Computed values

Calculations on the (Mg_Ga + V_P) complex in cubic GaP (charge +1, spin 1/2, about C3v symmetry, nucleus: P with 4 Ga at 2.36 to 2.37 Å, 5.78 Å from the atom with the most spin, mean of 3 alike) with r2SCAN on HSE06 geometries (remark: this charge is never the stable one; the isotropic part lacks core polarization) yield a ³¹P isotropic hyperfine interaction a_iso of 10.8 MHz and a ³¹P anisotropic hyperfine coupling constant b (A∥ = a + 2b) of 3.09 MHz.